DFT results

PBEsol run on Co4Ru3Ni [P-4m2, tetragonal] finished: density of states within about 0.4 eV of the Fermi level = 1.410 states/eV per atom, spin polarisation near the Fermi level = -16.18 %, largest spin moment on one atom = 1.077 μB
vdW-DF3-opt1 run on Ta2Mo4RuIr [Pmmm, orthorhombic] finished: density of states within about 0.4 eV of the Fermi level = 1.021 states/eV per atom
SOGGA run on InAl2C [P63/mmc, hexagonal], Pb substituting for In, 1 out of 8 finished: density of states within about 0.4 eV of the Fermi level = 0.165 states/eV per atom
r²SCAN+rVV10 run on TiCo8 [I4/mmm, tetragonal], neutral vacant Co site (next to 11 Co and 1 Ti), supercell size: 27 atoms (remark: doubtful) finished: density of states within about 0.4 eV of the Fermi level = 0.773 states/eV per atom, spin polarisation near the Fermi level = -62.40 %, net spin moment of the cell = 35.93 μB, largest spin moment on one atom = 1.864 μB